Simulation summary

BaPo (Fm-3m) was studied in r²SCAN, where its ΔHf equals -1.88 eV atom⁻¹. Nb3Te4 (P63/m) was studied in r²SCAN, where its ΔHf equals -0.56 eV atom⁻¹.